Computed values

[r2SCAN] a-InGaZnO4 (low density, 5.24 g/cc), Zn atom (bonded to 5 O; 2.97 Å from the defect) at interstitial H (charge -1; as a hydroxyl; nearest metals Ga at 2.6 Å, In at 2.7 Å, In at 2.7 Å, In at 2.9 Å and Zn at 3.0 Å) (remark: not checked against measurements; a learned potential made the glass; metals trap two of the electrons, and in HSE06 such forms are almost never as stable as charge +1; includes a lasting rearrangement of the glass; without the cell's charged background, about 0.2 eV higher per unit of positive charge; with the core hole its sign may differ): initial-state Zn 1s core-level binding energy shift relative to the Zn average in the defect-free film = -0.27 eV, initial-state Zn 1s core-level binding energy shift relative to the same atom in the defect-free structure = 0.06 eV
[r2SCAN] amorphous InGaZnO_x (In/Ga/Zn molar ratio 1/1/2), Zn atom (bonded to 4 O; 2.96 Å from the defect) at an O vacancy holding two H (charge 0; as two H on metals; the missing O was bonded to 2 In and 2 Zn; nearest metals Zn at 2.1 Å, Zn at 2.2 Å, In at 2.2 Å, In at 2.5 Å and Zn at 3.5 Å) (remark: not checked against measurements; a learned potential made the glass; with the core hole its sign may differ): initial-state Zn 1s core-level binding energy shift relative to the Zn average in the defect-free film = 0.01 eV, initial-state Zn 1s core-level binding energy shift relative to the same atom in the defect-free structure = 0.11 eV
[r2SCAN] amorphous In-Ga-Zn oxide (In:Ga:Zn = 1:1:4), Zn atom (bonded to 4 O; 3.91 Å from the defect) at an O vacancy holding one H (charge -1; as H on metal; the missing O was bonded to 4 Zn; nearest metals Zn at 1.1 Å, Zn at 1.6 Å, Zn at 2.2 Å, Zn at 3.2 Å and Zn at 3.3 Å) (remark: not checked against measurements; a learned potential made the glass; metals trap two of the electrons, and in HSE06 such forms are almost never as stable as charge +1; includes a lasting rearrangement of the glass; without the cell's charged background, about 0.2 eV higher per unit of positive charge; with the core hole its sign may differ): initial-state Zn 1s core-level binding energy shift relative to the Zn average in the defect-free film = -0.21 eV, initial-state Zn 1s core-level binding energy shift relative to the same atom in the defect-free structure = -0.17 eV
[r2SCAN] amorphous InGaZnO_x (In/Ga/Zn molar ratio 5/1/3), Zn atom (bonded to 4 O; to 5 O without the defect; 3.63 Å from the defect) at interstitial H (charge -1; as a hydroxyl; nearest metals Zn at 2.6 Å, In at 2.6 Å, Zn at 3.0 Å, In at 3.0 Å and In at 3.2 Å) (remark: not checked against measurements; a learned potential made the glass; it may ionize in a larger cell; metals trap two of the electrons, and in HSE06 such forms are almost never as stable as charge +1; includes a lasting rearrangement of the glass; without the cell's charged background, about 0.2 eV higher per unit of positive charge; with the core hole its sign may differ): initial-state Zn 1s core-level binding energy shift relative to the Zn average in the defect-free film = -0.17 eV, initial-state Zn 1s core-level binding energy shift relative to the same atom in the defect-free structure = 0.39 eV
[r2SCAN] amorphous In-Zn oxide (In:Zn = 1:3), Zn atom (bonded to 4 O; 3.08 Å from the defect) at an O vacancy holding one H (charge -1; as H on metal; the missing O was bonded to 1 In and 3 Zn; nearest metals Zn at 1.5 Å, Zn at 1.8 Å, In at 2.0 Å, Zn at 2.5 Å and Zn at 3.1 Å) (remark: not checked against measurements; a learned potential made the glass; it may ionize in a larger cell; metals trap two of the electrons, and in HSE06 such forms are almost never as stable as charge +1; without the cell's charged background, about 0.2 eV higher per unit of positive charge; with the core hole its sign may differ): initial-state Zn 1s core-level binding energy shift relative to the Zn average in the defect-free film = 0.26 eV, initial-state Zn 1s core-level binding energy shift relative to the same atom in the defect-free structure = 0.09 eV
[r2SCAN] amorphous InGaZnO_x (In/Ga/Zn molar ratio 2/1/1), Zn atom (bonded to 4 O; 3.77 Å from the defect) at an O vacancy holding one H (charge +1; as H on metal; the missing O was bonded to 2 In and 1 Ga; nearest metals In at 2.1 Å, In at 2.4 Å, Zn at 2.6 Å, Ga at 2.7 Å and Zn at 3.1 Å) (remark: not checked against measurements; a learned potential made the glass; without the cell's charged background, about 0.2 eV higher per unit of positive charge; with the core hole its sign may differ): initial-state Zn 1s core-level binding energy shift relative to the Zn average in the defect-free film = -0.07 eV, initial-state Zn 1s core-level binding energy shift relative to the same atom in the defect-free structure = -0.07 eV
[r2SCAN] a-InZnO (In:Zn = 1:5), Zn atom (bonded to 4 O; 3.13 Å from the defect) at an O vacancy (charge +2; the missing O was bonded to 4 Zn; nearest metals Zn at 1.7 Å, Zn at 2.1 Å, Zn at 2.9 Å, Zn at 2.9 Å and Zn at 3.0 Å) (remark: not checked against measurements; a learned potential made the glass; without the cell's charged background, about 0.2 eV higher per unit of positive charge; with the core hole its sign may differ): initial-state Zn 1s core-level binding energy shift relative to the Zn average in the defect-free film = -0.05 eV, initial-state Zn 1s core-level binding energy shift relative to the same atom in the defect-free structure = 0.06 eV